DFT results

BaCd₄Ge₂(301) in P4₂/mnm, No. 136 by r²SCAN => surface energy γ 0.57 J/m2
ordered CdTe₀.₅S₀.₅ in P3m1, No. 156 by r²SCAN with independent particles and HSE06's gap, where absorption reaches 1 per μm => photon energy at which the absorption coefficient reaches 1 μm⁻¹ 1.06 eV
Sc₄CoPt in I422, No. 97 by r²SCAN => modulus of rigidity (G) 28 GPa, Young's modulus (Y) 75 GPa
H-type lanthanum disilicate in P1̄, No. 2 by HSE => calculated minimum direct band gap 6.86 eV, calculated band gap with SOC 6.84 eV